Computed values

Compound; Space group; System; Method; Remark; Result
Nb3Al2; No. 127; at 5 GPa; r2SCAN-L; -; density of states within about 0.2 eV of the Fermi level 0.392 states/eV per atom
PdRuSi2; P4mm; -; DFT (PBEsol); -; elastic constant C44 116.3 GPa
C6H18Cr2N12; R-3; -1.6% uniaxial strain along [1-100]; r2SCAN+rVV10; -; "largest spin moment on one atom 2.696 μB; energy relative to the unstrained cell 0.163 meV/atom; uniaxial stress, positive in tension -0.324 GPa"
CaC4O4; No. 141; -; PBE0; -; calculated band gap 6.2 eV
alpha-TeO2; P41212; +3% biaxial strain in the (001) plane; HSE06 hybrid DFT; -; mean electron effective mass 0.87 m_e
CrFeB8; No. 31; at 8 GPa; PBEsol+DMFT; -; "largest lasting moment of a d shell in the paramagnet 0.107 μB; largest instantaneous moment of a d shell 1.762 μB; mass enhancement of the quasiparticles 1.143"
RuSi2; P4/mmm; -; r2SCAN meta-GGA; -; "density of states within about 0.2 eV of the Fermi level 0.259 states/eV per atom; mean Fermi velocity 4.378 10⁵ m/s; shear modulus (Hill average) 111.7 GPa; Young's modulus (Hill average) 280.0 GPa; elastic constant C11 347.7 GPa; elastic constant C12 78.61 GPa"
Ta2Ni5Pd5; No. 47; -; WC; -; density of states within about 0.4 eV of the Fermi level 0.786 states/eV per atom
CsGeBr3; P4/mmm; -; HSE06 hybrid DFT; -; volume 35 Å³/atom
Ti3Pd5; No. 123; -2.4% axial strain in the [100] direction; PET-OMat-S (machine-learned potential); -; "energy relative to the unstrained cell 0.353 meV/atom; uniaxial stress, positive in tension -0.296 GPa"
C10H10Cl4N2Pt; No. 12; -; HSE06+D3(BJ); -; formation energy -0.2 eV/atom
TaMoRu3Co3; P-4m2; -; SevenNet-0 (machine-learned potential); -; formation energy -0.1 eV/atom
W3As4; No. 139; -; r2SCAN meta-GGA; -; density of states within about 0.2 eV of the Fermi level 0.522 states/eV per atom
ScTiN; No. 187; at 10 GPa; TPSS; doubtful: the average over energy may be far from the value at the Fermi level itself, and can even change the other way; density of states within about 0.2 eV of the Fermi level 0.421 states/eV per atom
Th3P4-type Hf3N4; -; +2.4% axial strain in the [111] direction; GLLB-SC; -; hole mass (harmonic mean over directions) 0.623 m_e
SnGe2O6; No. 162; -; RS-DDH; -; calculated smallest direct gap 3.900 eV